WSi2 (tungsten disilicide) (I4/mmm, No. 139), one added atom of magnesium, having taken the site of one Si, which it pushed off
functional: DFT-r2SCAN
local magnetic moment on Mg: 0 μB
defect relaxation volume: 22.4 Å³
closest Mg-Si contact: 2.24 Å
closest Mg-W contact: 2.49 Å